Computed values

compound & symmetry & system & method & remark & result \\
\hline
CsPbBr3 & I4/mcm & (100) surface, 4.1 Å film & PBEsol & - & mean NN distance 3.027 Å; film thickness t from the outermost nuclear positions 2.606 Å; smallest interatomic separation 2.857 Å \\
(11$\bar{2}$0)-oriented delafossite CuEuO$_2$ surface & - & 3.7 Å film & PBE & - & mean NN distance 1.895 Å; film thickness t from the outermost nuclear positions 1.812 Å; smallest interatomic separation 1.784 Å \\
(001)-oriented CN$_2$Zr$_3$ surface & Immm, No. 71 & 19.5 Å film & PBEsol & - & mean NN distance 2.250 Å; film thickness t from the outermost nuclear positions 17.64 Å; smallest interatomic separation 2.167 Å \\
(010)-oriented ordered Ta$_{0.5}$Nb$_{0.5}$ surface & Cmmm, No. 65 & 13.9 Å film & PBEsol & - & mean NN distance 2.784 Å; film thickness t from the outermost nuclear positions 11.42 Å; smallest interatomic separation 2.759 Å \\
(110)-oriented indium phosphide surface & - & 10.4 Å film & PBEsol & - & mean NN distance 2.525 Å; film thickness t from the outermost nuclear positions 8.764 Å; smallest interatomic separation 2.506 Å \\
(100)-oriented tetragonal rutile vanadium dioxide surface & - & 9.2 Å film & PBE & - & mean NN distance 1.843 Å; film thickness t from the outermost nuclear positions 8.849 Å; smallest interatomic separation 1.756 Å \\
(11$\bar{2}$0)-oriented AsGa$_2$N surface & R3m, No. 160 & 3.6 Å film & PBEsol & - & mean NN distance 1.993 Å; film thickness t from the outermost nuclear positions 2.848 Å; smallest interatomic separation 1.855 Å \\
Ta2Nb3N5 & Amm2 & (010) surface, 22.2 Å film & PBE & - & mean NN distance 2.199 Å; film thickness t from the outermost nuclear positions 20.51 Å; smallest interatomic separation 2.054 Å \\
(100)-oriented CNTi$_4$ surface & C2/m, No. 12 & 8.9 Å film & PBE & - & mean NN distance 2.077 Å; film thickness t from the outermost nuclear positions 7.015 Å; smallest interatomic separation 2.029 Å \\
CaGa2 & P63/mmc & (10-10) surface, 11.7 Å film & PBE & doubtful: the cells may differ in a second way, such as a distortion that only some of them made, so their differences needn't come from the stated change & mean NN distance 2.857 Å; film thickness t from the outermost nuclear positions 10.50 Å; smallest interatomic separation 2.675 Å \\
(10$\bar{1}$0)-oriented Mo$_3$Te$_3$Tl surface & P6$_3$/m, No. 176 & 8.4 Å film & PBE & - & mean NN distance 2.827 Å; film thickness t from the outermost nuclear positions 6.003 Å; smallest interatomic separation 2.658 Å \\
zircon-type ScAsO4 & I41/amd & (110) surface, 7.2 Å film & PBE & - & mean NN distance 1.794 Å; film thickness t from the outermost nuclear positions 6.762 Å; smallest interatomic separation 1.712 Å \\
(11$\bar{2}$0)-oriented CaO$_2$TeTi surface & P3m1, No. 156 & 3.7 Å film & PBE & - & mean NN distance 2.085 Å; film thickness t from the outermost nuclear positions 3.280 Å; smallest interatomic separation 1.867 Å \\
(110)-oriented ordered Zr$_{0.5}$Ti$_{0.5}$Si$_2$ surface & C2/m, No. 12 & 3.5 Å film & PBEsol & - & mean NN distance 2.434 Å; film thickness t from the outermost nuclear positions 2.616 Å; smallest interatomic separation 2.334 Å \\
(11$\bar{2}$0)-oriented L11 silver antimony telluride surface & - & 6.5 Å film & PBE & - & mean NN distance 2.922 Å; film thickness t from the outermost nuclear positions 4.258 Å; smallest interatomic separation 2.894 Å \\
(0001)-oriented beta-germanium nitride surface & - & 7.7 Å film & PBEsol & - & mean NN distance 1.796 Å; film thickness t from the outermost nuclear positions 6.844 Å; smallest interatomic separation 1.725 Å \\
ordered PtS$_{0.5}$SeTe$_{0.5}$ & P3m1, No. 156 & freestanding sheet, 1 layer & PBE+D3(BJ) & - & mean NN distance 2.527 Å; z$_{max}$ − z$_{min}$ of the atomic positions 7.686 Å; lattice parameter a 3.777 Å \\
(010)-oriented MoNb surface & Cmmm, No. 65 & 6.9 Å film & PBE & - & mean NN distance 2.745 Å; film thickness t from the outermost nuclear positions 4.647 Å; smallest interatomic separation 2.711 Å \\
(110)-oriented PdZnZr$_2$ surface & P4/mmm, No. 123 & 9.5 Å film & PBEsol & - & mean NN distance 2.806 Å; film thickness t from the outermost nuclear positions 7.716 Å; smallest interatomic separation 2.764 Å \\
ordered In$_{0.5}$Ga$_{0.5}$S & R3m, No. 160 & freestanding sheet, 2 layers & PBE+D3(BJ) & - & mean NN distance 2.443 Å; z$_{max}$ − z$_{min}$ of the atomic positions 12.86 Å; average interlayer distance d 7.913 Å \\
(11$\bar{2}$0)-oriented ordered Hg$_{0.5}$Zn$_{0.5}$Te surface & P3m1, No. 156 & 9.0 Å film & PBE & - & mean NN distance 2.684 Å; film thickness t from the outermost nuclear positions 7.506 Å; smallest interatomic separation 2.610 Å \\
ordered InTe$_{0.5}$Se$_{0.5}$ & R3m, No. 160 & freestanding sheet, 2 layers & PBE+D3(BJ) & - & mean NN distance 2.747 Å; z$_{max}$ − z$_{min}$ of the atomic positions 13.99 Å; average interlayer distance d 8.518 Å \\
Ga2AlAs2Sb & Imm2 & (010) surface, 8.3 Å film & PBEsol & - & mean NN distance 2.478 Å; film thickness t from the outermost nuclear positions 6.838 Å; smallest interatomic separation 2.424 Å \\
(001)-oriented AgCu surface & P4/nmm, No. 129 & 21.5 Å film & r2SCAN & - & mean NN distance 2.592 Å; film thickness t from the outermost nuclear positions 19.73 Å; smallest interatomic separation 2.482 Å \\
PdSe & P63/mmc & (11-20) surface, 3.8 Å film & r2SCAN & - & mean NN distance 2.482 Å; film thickness t from the outermost nuclear positions 2.288 Å; smallest interatomic separation 2.482 Å \\
(010)-oriented C$_3$Ta$_2$V surface & Immm, No. 71 & 6.5 Å film & PBEsol & - & mean NN distance 2.095 Å; film thickness t from the outermost nuclear positions 4.487 Å; smallest interatomic separation 1.967 Å \\
(001)-oriented ordered NiGe$_{0.5}$Si$_{0.5}$ surface & P2$_1$/m, No. 11 & 11.3 Å film & PBEsol & - & mean NN distance 2.288 Å; film thickness t from the outermost nuclear positions 10.19 Å; smallest interatomic separation 2.252 Å \\
(001)-oriented tetragonal lanthanum niobate surface & - & 8.8 Å film & PBE & - & mean NN distance 1.962 Å; film thickness t from the outermost nuclear positions 7.631 Å; smallest interatomic separation 1.832 Å \\
barium tetrafluorostannate & P4/nmm, No. 129 & freestanding sheet, 1 layer & PBE+D3(BJ) & - & mean NN distance 2.346 Å; z$_{max}$ − z$_{min}$ of the atomic positions 8.313 Å; lattice parameter a 4.391 Å \\
(110)-oriented zincblende zinc oxide surface & - & 8.1 Å film & PBEsol & - & mean NN distance 1.920 Å; film thickness t from the outermost nuclear positions 6.478 Å; smallest interatomic separation 1.855 Å \\
(110)-oriented PdTi$_2$Zn surface & P4/mmm, No. 123 & 4.5 Å film & PBEsol & - & mean NN distance 2.643 Å; film thickness t from the outermost nuclear positions 3.013 Å; smallest interatomic separation 2.609 Å \\
β-PbO & Pbcm & sheet, 1 layer & r²SCAN+D3(BJ) & - & mean NN distance 2.223 Å; z$_{max}$ − z$_{min}$ of the atomic positions 2.727 Å; lattice parameter a 4.712 Å; lattice parameter b 5.584 Å \\